Computed values

Calculations on the reaction N-H* + RuO4 → N-RuO3(OH)* on (111)-oriented TiN terminated by a full monolayer of NH instead of the next plane of nitrogen (surface cell area 0.93 nm², p = 10 Pa) with transition-state theory on r2SCAN+rVV10 (remark: this method missed its lab check on sticking probabilities; a structure isn't fully relaxed; includes a rearrangement of the surface) yield an Arrhenius activation energy of the surface reaction starting from the adsorbed state at 250 °C of 0.57 eV, a log10 of the attempt frequency for reaction from the adsorbed state in s⁻¹ at 250 °C of 12.2, a log10[k(250 °C)/s⁻¹] for the adsorbed precursor state reacting of 6.7 and a lg(rf / s⁻¹) per site, reverse reaction excluded, T = 250 °C of 4.3. With transition-state theory on ωB97M-V//r2SCAN+rVV10, we obtain for the reaction W(CO)6 → W(CO)5* + CO at a full inhibitor layer of (dimethylamino)trimethylsilane (bound by SiMe3(NMe2) + H* → SiC3H9* + C2H7N; 2.7 per nm²), less one molecule per cell, on amorphous Al2O3 with 7.2 OH/nm² (surface cell area 1.11 nm², p = 10 Pa) (remark: not checked against measurements; one patch of a glass that a learned potential made; the slab has a lower form; with estimated vibrations) an Arrhenius activation energy of the surface reaction starting from the adsorbed state at 250 °C of 1.46 eV, a log10[k(250 °C)/s⁻¹] for the adsorbed precursor state reacting of -2.9, a log10 kr (reverse reaction, kr in s⁻¹) at 250 °C of 1.4, a log10 of the desorption rate constant of the gaseous product in s⁻¹ at 250 °C of 13.0 and a log10 of the fraction of impinging molecules that react at 250 °C of -13.2. Calculations on the reaction Mo(NMe2)4 → C8H23MoN4* + H* (by C-H scission; Mo(NMe2)4 = tetrakis(dimethylamido)molybdenum) at a full inhibitor layer of acetylacetone (enol) (bound by Hacac → C5H7O2* + ½ H2; 3.3 per nm²) on Mo(110) (clean surface) (surface cell area 1.54 nm², p = 10 Pa) with transition-state theory on r2SCAN+rVV10 (remark: not checked against measurements; an unconfirmed saddle; with estimated vibrations) yield an Arrhenius activation energy of the surface reaction starting from the adsorbed state at 250 °C of 2.15 eV, a log10 of the attempt frequency for reaction from the adsorbed state in s⁻¹ at 250 °C of 9.4, a log10[k(250 °C)/s⁻¹] for the adsorbed precursor state reacting of -11.3 and a log10 of the fraction of impinging molecules that react at 250 °C of -24.0. Calculations on the reaction O-H* + HfCl4 → O-HfCl3* + HCl at a full inhibitor layer of ethanol (bound by EtOH + OH* → C2H5O* + H2O; 4.7 per nm²), less one molecule per cell, on amorphous Ta2O5 with 4.7 OH/nm² (surface cell area 1.27 nm², p = 10 Pa) with transition-state theory on ωB97M-V//r2SCAN+rVV10 (remark: not checked against measurements; one patch of a glass that a learned potential made; the slab has a lower form; with estimated vibrations) yield an Arrhenius activation energy of the surface reaction starting from the adsorbed state at 250 °C of 0.37 eV, a log10[k(250 °C)/s⁻¹] for the adsorbed precursor state reacting of 9.6, a log10 kr (reverse reaction, kr in s⁻¹) at 250 °C of 7.9 and a log10 of the fraction of impinging molecules that react at 250 °C of 0.0. Calculations on the reaction [C4H9S]* + HfCl4 → Cl* + [C4H9S]HfCl3 at a full inhibitor layer of butanethiol (bound by BuSH → C4H9S* + ½ H2; 6.1 per nm²), less one molecule per cell, on bare Cu(111) (1.48 nm² cell, gas at 10 Pa) with transition-state theory on rev-vdW-DF2//r2SCAN+rVV10 (remark: not checked against measurements; from a constrained structure, not a true saddle; the products lie above the transition state; the top may be a constrained point on the way into the layer; with estimated vibrations) yield an Arrhenius activation energy of the surface reaction starting from the adsorbed state at 250 °C of 1.11 eV, a log10[k(250 °C)/s⁻¹] for the adsorbed precursor state reacting of 1.3 and a log10 of the fraction of impinging molecules that react at 250 °C of -11.9. Calculations on the reaction Ru(tmm)(CO)3 → Ru(tmm)(CO)2* + CO (Ru(tmm)(CO)3 = tricarbonyl(trimethylenemethane)ruthenium) at a full inhibitor layer of hexafluoroacetylacetone (enol) (bound by Hhfac + NH2* → C5HO2F6* + NH3; 1.7 per nm²), less one molecule per cell, on NH2/NH-terminated amorphous Si3N4 (4.3 NH2/nm², 4.3 NH/nm²) (surface cell area 1.16 nm², p = 10 Pa) with transition-state theory on ωB97M-V//r2SCAN+rVV10 (remark: not checked against measurements; an unconfirmed saddle; its edge-sharing tetrahedra may be unusually reactive; one patch of a glass that a learned potential made; the slab has a lower form; with estimated vibrations) yield an Arrhenius activation energy of the surface reaction starting from the adsorbed state at 250 °C of 1.80 eV, a log10[k(250 °C)/s⁻¹] for the adsorbed precursor state reacting of -3.9, a log10 kr (reverse reaction, kr in s⁻¹) at 250 °C of 4.9 and a log10 of the fraction of impinging molecules that react at 250 °C of -14.5. Calculations on the reaction Ru(EtCp)2 → C14H17Ru* + H* (by C-H scission; Ru(EtCp)2 = bis(ethylcyclopentadienyl)ruthenium) at a full inhibitor layer of acetylacetone (enol) (bound by Hacac → C5H7O2* + ½ H2; 2.7 per nm²), less one molecule per cell, on Co(0001) (clean surface) (surface cell area 1.47 nm², p = 10 Pa) with transition-state theory on r2SCAN+rVV10 (remark: not checked against measurements; an unconfirmed saddle; the inhibitors move aside, over an unknown barrier; with estimated vibrations) yield an Arrhenius activation energy of the surface reaction starting from the adsorbed state at 250 °C of 0.63 eV, a log10 of the attempt frequency for reaction from the adsorbed state in s⁻¹ at 250 °C of 13.1, a log10[k(250 °C)/s⁻¹] for the adsorbed precursor state reacting of 7.1, a log10 kr (reverse reaction, kr in s⁻¹) at 250 °C of 6.9 and a log10 of the fraction of impinging molecules that react at 250 °C of -2.5. With transition-state theory on ωB97M-V//r2SCAN+rVV10, we obtain for the reaction O-H* + HfCp2Me2 → O-Hf(C5H5)2Me* + CH4 (HfCp2Me2 = bis(cyclopentadienyl)dimethylhafnium) at a full inhibitor layer of bis(dimethylamino)dimethylsilane (bound by SiMe2(NMe2)2 + H* → SiC4H12N* + C2H7N; 1.7 per nm²) on amorphous HfO2 with 6.7 OH per nm² (1.19 nm² cell, gas at 10 Pa) (remark: not checked against measurements; one patch of a glass that a learned potential made; with estimated vibrations) an Arrhenius activation energy of the surface reaction starting from the adsorbed state at 250 °C of 1.99 eV, a log10[k(250 °C)/s⁻¹] for the adsorbed precursor state reacting of -7.9, a log10 kr (reverse reaction, kr in s⁻¹) at 250 °C of -9.1 and a log10 of the fraction of impinging molecules that react at 250 °C of -19.5. With transition-state theory on HSE06-D3(BJ)//r2SCAN+rVV10, we obtain for the reaction C4H12NSi* + H2 → C4H13NSi + H* at a full inhibitor layer of bis(dimethylamino)dimethylsilane (bound by SiMe2(NMe2)2 + H* → SiC4H12N* + C2H7N; 0.7 per nm²) on amorphous SiO2 with a methylated surface, used as a model of SiOCH, having 2.8 Si-CH3 and 1.4 OH per square nanometer (surface cell area 1.45 nm², p = 10 Pa) (remark: r2SCAN+rVV10 missed its lab check on layers' densities and losses; one patch of a glass that a learned potential made; the slab may have a lower form) an Arrhenius activation energy of the surface reaction starting from the adsorbed state at 250 °C of 2.58 eV, a log10[k(250 °C)/s⁻¹] for the adsorbed precursor state reacting of -15.2, a log10 kr (reverse reaction, kr in s⁻¹) at 250 °C of -2.6, an activation energy from the local Arrhenius slope for gaseous product desorption at 250 °C of 0.56 eV, a log10 of the desorption rate constant of the gaseous product in s⁻¹ at 250 °C of 11.8 and a log10 of the fraction of impinging molecules that react at 250 °C of -27.8. With transition-state theory on rev-vdW-DF2//r2SCAN+rVV10, we obtain for the reaction Ta(NtBu)(NMe2)3 → C10H26N4Ta* + H* (by C-H scission; Ta(NtBu)(NMe2)3 = (tert-butylimido)tris(dimethylamido)tantalum) at a full inhibitor layer of (dimethylamino)trimethylsilane (bound by SiMe3(NMe2) → SiC5H14N* + ½ H2; 2.0 per nm²) on W(110) (clean surface) (surface cell area 1.48 nm², p = 10 Pa) (remark: not checked against measurements; the inhibitors move aside, over an unknown barrier; with estimated vibrations) an Arrhenius activation energy of the surface reaction starting from the adsorbed state at 250 °C of 1.30 eV, a log10[k(250 °C)/s⁻¹] for the adsorbed precursor state reacting of -3.4, a log10 kr (reverse reaction, kr in s⁻¹) at 250 °C of 2.8 and a log10 of the fraction of impinging molecules that react at 250 °C of -18.1. With transition-state theory on rev-vdW-DF2//r2SCAN+rVV10, we obtain for the reaction Ru(dmbd)(CO)3 → Ru(dmbd)(CO)2* + CO (Ru(dmbd)(CO)3 = tricarbonyl(2,3-dimethylbutadiene)ruthenium) on hydroxylated m-ZrO2(-111), bridging OH coverage 4.5 nm⁻² (surface cell area 1.33 nm², p = 10 Pa) (remark: this method missed its lab check on sticking probabilities) an Arrhenius activation energy of the surface reaction starting from the adsorbed state at 250 °C of 1.43 eV, a log10[k(250 °C)/s⁻¹] for the adsorbed precursor state reacting of -1.8, a log10 kr (reverse reaction, kr in s⁻¹) at 250 °C of 11.3 and a log10 of the fraction of impinging molecules that react at 250 °C of -13.7. Calculations on the reaction Ru(dmbd)(CO)3 → Ru(dmbd)(CO)2* + CO* (Ru(dmbd)(CO)3 = tricarbonyl(2,3-dimethylbutadiene)ruthenium) at a full inhibitor layer of 3-hexyne (bound by hexyne → C6H9* + ½ H2; 3.2 per nm²) on Ru(0001) (clean surface) (surface cell area 1.57 nm², p = 10 Pa) with transition-state theory on rev-vdW-DF2//r2SCAN+rVV10 (remark: not checked against measurements; with estimated vibrations) yield an Arrhenius activation energy of the surface reaction starting from the adsorbed state at 250 °C of 1.93 eV, a log10[k(250 °C)/s⁻¹] for the adsorbed precursor state reacting of -6.9, a log10 kr (reverse reaction, kr in s⁻¹) at 250 °C of -6.3 and a log10 of the fraction of impinging molecules that react at 250 °C of -22.9. With transition-state theory on ωB97M-V//r2SCAN+rVV10, we obtain for the reaction N-H* + HfCl4 → N-HfCl3* + HCl on AlN(0001) with 3/4 ML NH2 and 1/4 ML NH3 on the top-layer Al atoms (surface cell area 1.00 nm², p = 10 Pa) (remark: r2SCAN+rVV10 missed its lab check on sticking probabilities; the polar slab has an unscreened field) an Arrhenius activation energy of the surface reaction starting from the adsorbed state at 250 °C of 1.04 eV, a log10[k(250 °C)/s⁻¹] for the adsorbed precursor state reacting of 3.3, a log10 kr (reverse reaction, kr in s⁻¹) at 250 °C of 4.8 and a log10 of the fraction of impinging molecules that react at 250 °C of 0.0. With transition-state theory on r2SCAN+rVV10, we obtain for the reaction O-H* + Mo(PhEt)2 → O-Mo(PhEt)(PhEt·H)* (Mo(PhEt)2 = bis(ethylbenzene)molybdenum) on amorphous TiO2 with 4.1 OH/nm² (surface cell area 1.46 nm², p = 10 Pa) (remark: this method missed its lab check on sticking probabilities; a lower path may exist; a spin crossing wasn't calculated; a structure isn't fully relaxed; an electron probably moves on adsorption; its electronic state is in doubt; one patch of a glass that a learned potential made; the adsorbed molecule is an ion; the path was followed in a higher electronic state) an Arrhenius activation energy of the surface reaction starting from the adsorbed state at 250 °C of 1.41 eV, a log10 of the attempt frequency for reaction from the adsorbed state in s⁻¹ at 250 °C of 12.4, a log10[k(250 °C)/s⁻¹] for the adsorbed precursor state reacting of -1.2 and a lg(rf / s⁻¹) per site, reverse reaction excluded, T = 250 °C of -1.3. Calculations on the reaction Hf(NMe2)4 → C8H23HfN4* + H* (by C-H scission; Hf(NMe2)4 = tetrakis(dimethylamido)hafnium) at a full inhibitor layer of aniline (bound by aniline → C6H6N* + H*; 4.5 per nm²) on clean C54-TiSi2(001) (surface cell area 1.57 nm², p = 10 Pa) with transition-state theory on optB88-vdW//r2SCAN+rVV10 (remark: not checked against measurements; a higher saddle may lie on the way; the inhibitors move aside, over an unknown barrier; the slab has a lower form; with estimated vibrations) yield an Arrhenius activation energy of the surface reaction starting from the adsorbed state at 250 °C of 2.83 eV, a log10[k(250 °C)/s⁻¹] for the adsorbed precursor state reacting of -19.1, a log10 kr (reverse reaction, kr in s⁻¹) at 250 °C of 1.7 and a log10 of the fraction of impinging molecules that react at 250 °C of -31.3. With transition-state theory on rev-vdW-DF2//r2SCAN+rVV10, we obtain for the reaction O-H* + Hf(NMe2)4 → O-Hf(NMe2)3* + HNMe2 (Hf(NMe2)4 = tetrakis(dimethylamido)hafnium) at a full inhibitor layer of acetic acid (bound by AcOH + OH* → C2H3O2* + H2O; 3.4 per nm²), less one molecule per cell, on amorphous WO3 with 4.1 × 10¹⁴ OH/cm² (model of W native oxide) (surface cell area 1.46 nm², p = 10 Pa) (remark: not checked against measurements; from a constrained structure, not a true saddle; may be too low, as electrons probably enter the slab's coarsely sampled conduction band; one patch of a glass that a learned potential made; the constraint may raise the top; with estimated vibrations) an Arrhenius activation energy of the surface reaction starting from the adsorbed state at 250 °C of 0.77 eV, a log10[k(250 °C)/s⁻¹] for the adsorbed precursor state reacting of 5.8, a log10 kr (reverse reaction, kr in s⁻¹) at 250 °C of 3.6 and a log10 of the fraction of impinging molecules that react at 250 °C of -5.3.